Calculated properties

## a-SiO2, Si-on-O antisite (Si_O)
hybrid DFT (HSE06) results
remark: this method failed its lab check; a learned potential made the glass; HSE06 spreads holes too much in silica
standard deviation over sites of the +2/+1 transition level above the valence band edge: 0.54 eV
standard deviation over sites of the +1/0 transition level above the valence band edge: 0.52 eV
standard deviation over sites of the 0/-1 transition level above the valence band edge: 0.65 eV
standard deviation over sites of the -1/-2 transition level above the valence band edge: 0.41 eV
standard deviation over sites of the +2/0 transition level above the valence band edge: 0.33 eV
standard deviation over sites of the 0/-2 transition level above the valence band edge: 0.38 eV

## a-Si27.1Mg9B6.9O23.9N33.1
r2SCAN with HSE06's shift results
remark: a learned potential made the glass
calculated optical band gap (Tauc): 5.053 eV
n(633 nm): 1.836

## amorphous germanium-antimony-tellurium (11 at.% Ge, 15 at.% Sb and 74 at.% Te)
r2SCAN+rVV10 results
remark: a learned potential made the glass
volumetric mass density: 5.670 g/cc
E: 20.775 GPa
average atomic coordination: 2.577
bond length (mean): 2.807 Å
ΔEf: 0.050 eV atom⁻¹

## a-Si29.1Mg11.3O39.3N20.2
hybrid DFT (HSE06) results
remark: a learned potential made the glass
calculated band gap (tail states included): 4.343 eV

## amorphous Si55C45 at 2.680 g/cm³
DFT (r2SCAN) results
remark: a learned potential made the glass
static relative permittivity εr: 14.551

## a-ZnSnO3, Cu interstitial (Cu_i), mean across sites
DFT (r2SCAN) results
remark: the same calculation in HSE06 failed its lab check; a learned potential made the glass; only 1 of 6 sites gave a value
(+1/0) donor level above the valence band: 2.07 eV
(0/-1) acceptor level above the valence band: 1.81 eV
(+1/-1) transition level above the valence band: 1.94 eV

## a-Si0.289C0.373N0.337:H (17 at.% H, mass density 2.571 g cm⁻³)
r2SCAN+rVV10 results
remark: a learned potential made the glass
phonon heat capacity Cv(100 K) in the harmonic approximation: 0.180 J g⁻¹ K⁻¹
phonon heat capacity Cv(150 K) in the harmonic approximation: 0.345 J g⁻¹ K⁻¹
phonon heat capacity Cv(200 K) in the harmonic approximation: 0.506 J g⁻¹ K⁻¹
phonon heat capacity Cv(250 K) in the harmonic approximation: 0.654 J g⁻¹ K⁻¹
phonon heat capacity Cv(300 K) in the harmonic approximation: 0.785 J g⁻¹ K⁻¹
phonon heat capacity Cv(400 K) in the harmonic approximation: 0.996 J g⁻¹ K⁻¹

## amorphous Ta38Si30Zr22Y10 oxide
r2SCAN+rVV10 results
remark: a learned potential made the glass
κ_min (Cahill-Pohl, 300 K): 0.82 W m⁻¹ K⁻¹
high-temperature amorphous limit of thermal conductivity (Cahill–Pohl): 0.89 W m⁻¹ K⁻¹
longitudinal wave velocity: 4.40 km/s
vT: 2.40 km/s